| Crystal | System | Functional | Remark | Average ICOHP of the Cl-Au bonds for added Cl coordinated to 1 Au [eV] | Mean Cl-Au bond order (ICOBI) for added Cl bonded to 1 Au |
|---|---|---|---|---|---|
| Au(100) + 11.9 Cl/nm² (adsorbed on the bare surface) | A = 1.34 nm² per surface cell | r2SCAN+rVV10 | a rebuilt layer, which a real surface needn't reach; from a provisional projection | -2.92 | 0.49 |